Within rev-vdW-DF2//r²SCAN+rVV10, the reaction Br* + H* → HBr(g) (recombinative desorption) at facing atoms of two dimer rows (Ge-Br and Sn-H) on Ge(001) 2×1 surface without co-adsorbates (2.56 nm² surface cell) (remark: not checked against measurements) is found to have an energy of reaction to the separated products of 1.15 eV, an energy change of reaction up to the adsorbed products of 0.75 eV and a desorption energy E_des (gaseous product) of 0.40 eV. Within r²SCAN+rVV10, the reaction O-H* + O-SiH(NMe2)2* → (O)2SiH(NMe2)* + HNMe2 (later ligand exchange; following O-H* + SiH(NMe2)3 → O-SiH(NMe2)2* + HNMe2; the grafted Si is bonded to one O of the surface) on 2×1-reconstructed silicon (100) surface with each dimer capped by one OH and one H, every OH at the same end along the row (1.18 nm² supercell) (remark: not checked against measurements; may be largely strain) is found to have a ΔE_rxn (to separated products) of 0.38 eV, a reaction energy excluding product desorption of 0.04 eV and a desorption energy of the gaseous byproduct of 0.34 eV. *CH3NH2 → *CH2NH2 + *H on Ni2Al3(10-11) (Al-terminated) was studied in rev-vdW-DF2 (remark: not checked against measurements), where its ΔEr (each adsorbed species calculated separately) equals -0.47 eV. Within r²SCAN+rVV10//rev-vdW-DF2, the reaction MoH(Cp)* → MoH* + (Cp)* on Si-terminated Mo5Si3(110) (remark: this method puts whole depositions too far uphill) is found to have a ΔEr (each adsorbed species calculated separately) of 2.55 eV. Within RPBE//rev-vdW-DF2, the reaction (EtCp)* → cyclo[C(CHCH3)CHCHCHCH]* + H* on Al-terminated NiAl(100) (remark: not checked against measurements) is found to have a ΔEr (each adsorbed species calculated separately) of -0.16 eV. Within optB88-vdW//rev-vdW-DF2, the reaction Si3H8* → SiH3SiH2* + SiH3* on Si-terminated tetragonal MoSi2(112) precovered with 2.4 (CH3)3CN per nm² (1.65 nm² cell) (remark: not checked against measurements) is found to have a ΔEr (each adsorbed species calculated separately) of -0.61 eV. hydrogen abstraction from NH3* by acac*, yielding NH2* and Hacac*, on Ir(100) (Hacac: acetylacetone (enol), acac: acetylacetonate) was studied in r²SCAN+rVV10//rev-vdW-DF2 (remark: not checked against measurements), where its ΔEr (each adsorbed species calculated separately) equals -0.27 eV. decomposition of adsorbed CHCCCHCO to adsorbed CHCCCH and adsorbed CO on the Rh(100) surface was studied in rev-vdW-DF2 (remark: not checked against measurements), where its ΔEr (each adsorbed species calculated separately) equals -0.84 eV.